Computed values

When the elementary step C2H5* + * → C2H4* + H* on Al3Ta(110) with Al termination is calculated with rev-vdW-DF2, the stretched C-H bond length in the TS geometry (bond breaking) is 1.97 Å, the modulus of the imaginary harmonic frequency of the transition structure on a rigid slab is 278 cm⁻¹, the net Bader charge on the adsorbate in the activated complex is -0.80 e and the ΔZPE‡ (forward) is -0.15 eV.
We ran DFT (r2SCAN) on an In atom (bonded to 5 O; 3.22 Å from the defect) at interstitial H (charge +1; as a hydroxyl; nearest metals Zn at 2.6 Å, In at 2.7 Å, Zn at 2.8 Å, In at 2.9 Å and In at 3.2 Å) in amorphous ternary oxide containing indium and zinc in a mole ratio of 5 to 1 (remark: not checked against measurements; a learned potential made the glass; without the cell's charged background, about 0.2 eV higher per unit of positive charge; with the core hole its sign may differ) and found that its initial-state ΔBE(In 1s) vs. the In mean in the defect-free film is 0.25 eV and its initial-state indium 1s core-electron binding energy minus that of the same atom without the defect is 0.01 eV.
We ran r²SCAN+rVV10 on a-Ga2O3 (over an ensemble of 5 cells of 105 atoms) (remark: a learned potential made the glass) and found that its density is 5.38 g/cm³.
When a palladium atom occupying a hafnium lattice site in monoclinic HfO2 (P21/c) (total spin moment of 1 μB in the -1 charge state and 0 μB in the -2 charge state, with a metastable structure in the -2 charge state) is calculated with HISS + one-dimensional multiphonon theory with HSE06 coupling (remark: a lower electronic state was found; such values missed their lab check badly, and real capture can be far faster), the direct non-radiative multiphonon capture cross-section for electrons at 300 K, defect initially in charge state -1 is 3.4e-23 cm².
We ran PBEsol on HSE06 geometries on a vacancy of Si in HfSiO4 (I41/amd) (charge +1, spin 3/2, about Cs symmetry, nucleus: Hf with 8 O at 2.11 to 2.22 Å, 4.63 Å from the atom with the most spin) (remark: this charge is never the stable one; a lower, rearranged state exists; the state is in doubt; the ground state is unsure; the isotropic part lacks core polarization) and found that its A_iso(¹⁷⁷Hf) is -4.35 MHz and its b(¹⁷⁷Hf) in A∥ = a + 2b is -0.24 MHz.
When the reaction O-H* + MoCl5 → O-MoCl4* + HCl (with that O pulled off the surface) on native oxide of molybdenum, modeled as amorphous MoO3 with 4.1 OH per nm² (in-plane cell area 1.46 nm²) is calculated with optB88-vdW//r²SCAN+rVV10 (remark: not checked against measurements; one patch of a glass that a learned potential made; other bonds change too), the net reaction energy with reactants and products at infinite separation is -0.90 eV.
When the gas-phase reaction MoCpMe(CO)3 → MoMe(CO)3 + Cp is calculated with ωB97M-V//PBE0-D3(BJ) (remark: not checked against measurements), the bond-breaking enthalpy at 298 K is 418.6 kJ/mol, the reaction free energy at 298 K and 1 bar is 352 kJ/mol, the reaction free energy at 500 K and 1 bar is 306 kJ/mol and the reaction free energy at 700 K and 1 bar is 262 kJ/mol.
When polar orthorhombic (Pca21) Hf0.5Zr0.5O2 with Mg on 6.25% of the cation sites and compensating vacancies on 3.12% of the O sites ((001) film at -2% biaxial strain, one quasi-random Hf15Zr15Mg2O62 cell) is calculated with DFT (PBEsol) (remark: not checked against measurements), the lattice constant a is 5.110 Å, the unit-cell dimension along the b axis is 4.939 Å and the c-axis lattice constant is 5.137 Å.
We ran rev-vdW-DF2 on the band of the rock of NH2 bonded to Si (9 modes per cell) on β-Si3N4(0001) surface terminated with 6.0 NH2 and 6.0 NH per nm² (1.5 nm² per periodic cell) (remark: such values missed their lab check in r2SCAN+rVV10) and found that its intensity-weighted band centre (harmonic) is 859 cm⁻¹.
When Ni2Lu3Ge3 (Cmcm) (crystal structure from r²SCAN, cell edges a, b, c in order of increasing length) is calculated with r²SCAN + Boltzmann transport with a constant mean free path (remark: this method missed its lab check; so anisotropic that a polycrystal's value can lie far from the mean), the ordinary low-field Hall coefficient RH for B ∥ a at 295 K (negative for electrons) is -2.92 ×10⁻¹⁰ m³/C, the low-field ordinary Hall constant at 295 K for a field applied along the b direction (positive if hole-like) is 8.57 ×10⁻¹⁰ m³/C, the ordinary Hall coefficient R0 in the low-field limit (T = 295 K, H ∥ c, negative for electrons) is 9.38 ×10⁻¹⁰ m³/C and the ordinary Hall coefficient R0 in the weak-field limit at 295 K, averaged over directions (negative for electron-like carriers) is 5.01 ×10⁻¹⁰ m³/C.
When ZrCl4 on clean Ni(111) (1.20 intact molecules per nm²) is calculated with vdW-DF2, the shortest interfacial Zr-Ni bond, adsorbate Zr to substrate Ni is 2.37 Å.
We ran rev-vdW-DF2 on the reaction HCN* → CN* + H* on Si/Ti-terminated Ti5Si3(0001) (remark: not checked against measurements; the program warned about an electronic state) and found that its reaction energy for separately adsorbed reactants and products is -0.12 eV.
When the gas-phase dissociative electron attachment e⁻ + SnMe3(OH) → SnMe2(OH) + CH3⁻ is calculated with B2GP-PLYP-D3(BJ)//ωB97X-D3(BJ) (remark: not checked against measurements), the thermochemical onset at 0 K is 2.91 eV.
When the reaction Ru(tmm)(CO)3 → C7H5O3Ru* + H* (by C-H scission, and then H2O leaves to the gas, taking the surface's OH with it; Ru(tmm)(CO)3 = tricarbonyl(trimethylenemethane)ruthenium) on model of the native oxide film on cobalt, wurtzite CoO(0001) with bridging OH at a surface density of 5.7 nm⁻² (at a gas pressure of 10 Pa, in a 1.40 nm² simulation cell) is calculated with transition-state theory on HSE06-D3(BJ)//r²SCAN+rVV10 (remark: r2SCAN+rVV10 missed its lab check on sticking probabilities; a lower path may exist; an upper limit; with estimated vibrations), the log10 of net reaction events per site per second at 150 °C, disregarding competing reactions is -10.5, the log10 of net reaction events per site per second at 250 °C, disregarding competing reactions is -7.9, the log10 of net reaction events per site per second at 350 °C, disregarding competing reactions is -6.2 and the log10 of net reaction events per site per second at 450 °C, disregarding competing reactions is -4.9.
When an isolated pair of neutral He and B atoms (lowest electronic state found, the interaction energy over the bare nuclei's repulsion) is calculated with scalar-relativistic r²SCAN (remark: not checked against measurements), the V(r)/[Z₁Z₂e²/(4πε₀r)] at a separation of 2 Å is 0.00368, the V(r)/[Z₁Z₂e²/(4πε₀r)] at a separation of 2.2 Å is 0.00223, the V(r)/[Z₁Z₂e²/(4πε₀r)] at a separation of 2.4 Å is 0.00132 and the V(r)/[Z₁Z₂e²/(4πε₀r)] at a separation of 2.6 Å is 0.000782.
When an H2O impurity (one molecule, intact or as two OH) in amorphous 2:3:1 In-Ga-Zn oxide (at a site beside a void where it rests at charge 0 as two hydroxyls, with O bonded to Ga at 2.08 Å, In at 2.20 Å, In at 2.36 Å, and O bonded to In at 2.11 Å, In at 2.22 Å) is calculated with HSE06 (relaxed in HSE06) (remark: a learned potential made the glass; not checked against measurements, and a related check on crystals missed; one site in one model), the total energy of the two-hydroxyl configuration minus that of the molecular configuration is -0.47 eV.
We ran DFT (r2SCAN) on interstitial aluminum diffusion in cubic GaAs (path: the lowest for long-range travel, charge +3) (remark: this method missed its lab check) and found that its lowest principal value of the elastic dipole difference, saddle point minus orientation-averaged ground state (positive = expansive) is -0.6 eV, its intermediate principal value of the saddle-point elastic dipole tensor relative to the orientation-averaged ground state (positive = expansive) is 0.6 eV and its largest principal value of the saddle-point elastic dipole tensor relative to the orientationally averaged ground-state dipole tensor (positive for lattice expansion) is 0.6 eV.
We ran hybrid DFT (HSE06) on a single oxygen vacancy flanked by 2 N that substitute for 2 O, near the interface of amorphous HfO2 on amorphous In2O3 (1.3 Å into the a-In2O3 from interface 1) (remark: one site in one model; one charge is only metastable; the glass itself may hold the carrier; this method missed its lab check) and found that its ε(+2/+1) − E_VBM, a-In2O3 is 2.86 eV and its ε(+2/0) − E_VBM, a-In2O3 is 2.27 eV.
We ran HSEsol on the tin–vacancy complex (Sn(In)–Va(In)) in ZnGaInO4 (P2/m) (ordered cations, ground-state configuration in each charge state) (remark: not checked against measurements) and found that its (−/2−) charge transition level above the VBM is 1.15 eV, its shift per unit pressure of the (-1/-2) defect level measured from the valence band edge, ET − EV is -4 meV/GPa and its pressure coefficient of the (-1/-2) transition level relative to the conduction band, as depth below the CBM is 27 meV/GPa.
We ran DFT (PBEsol) on monoclinic (P21/c) Hf0.5Zr0.5O2 with Mg on 3.12% of the cation sites and compensating vacancies on 1.56% of the O sites (clamped to the polar phase's (001) plane at -3% biaxial strain, in its own lowest orientation, one quasi-random Zr16Hf15MgO63 cell) (remark: not checked against measurements) and found that its total energy relative to the ferroelectric orthorhombic (Pca2_1) film is -41.4 meV per formula unit.
When an isolated pair of neutral O and Pb atoms (lowest electronic state found, the interaction energy over the bare nuclei's repulsion) is calculated with scalar-relativistic r²SCAN (remark: not checked against measurements; lacks spin-orbit coupling, which matters here), the V(r)/[Z₁Z₂e²/(4πε₀r)] at a separation of 0.9 Å is 0.0120, the V(r)/[Z₁Z₂e²/(4πε₀r)] at a separation of 1 Å is 0.00836, the V(r)/[Z₁Z₂e²/(4πε₀r)] at a separation of 1.1 Å is 0.00564, the V(r)/[Z₁Z₂e²/(4πε₀r)] at a separation of 1.2 Å is 0.00353, the V(r)/[Z₁Z₂e²/(4πε₀r)] at a separation of 1.3 Å is 0.00198 and the V(r)/[Z₁Z₂e²/(4πε₀r)] at a separation of 1.4 Å is 0.000885.
We ran rev-vdW-DF2//r²SCAN+rVV10 on the etch step (*O)Si(OH)3 + HCOOH(g) → *OH + Si(OCHO)(OH)3(g) (HCOOH breaking the last Si-O back bond; once the site has reacted with 2 H2O) on α-cristobalite SiO2(101) at a single-silanol coverage of 4.9 groups/nm² (A_cell = 1.63 nm²) (remark: r2SCAN+rVV10 missed its lab check on barriers) and found that its reaction barrier measured from the adsorbed initial state is 1.78 eV, its E(TS) − E(separated reactants) is 0.95 eV, its reverse activation energy relative to the adsorbed products is 1.26 eV and its largest forward energy span between any two states of the reaction profile, including desorption is 1.78 eV.
We ran optB86b-vdW on a parallel bilayer of MoSe2 sliding from AbA BcB to AbA CaC stacking (sites lettered from the bottom, anions in capitals) (remark: the same calculation in r2SCAN+rVV10 missed its lab check; sensitive to the choice of valence shells) and found that its width of a shear stacking boundary according to the Frenkel-Kontorova model is 3.78 nm.
We ran HSE06 on r²SCAN+rVV10 geometries on polar orthorhombic ZrO2 (space group 29) with cation-site Dy at 12.5% and compensating O vacancies on 3.12% of the O sublattice (no applied stress, one quasirandom Zr28Dy4O62 supercell, single-domain homogeneous reversal by way of the T phase (P4_2/nmc)) (remark: not checked against measurements; a more distorted form of the stress-free polar phase is lower; the reversed state isn't stable) and found that its ΔE‡ to reach the t phase is 7.0 meV per formula unit.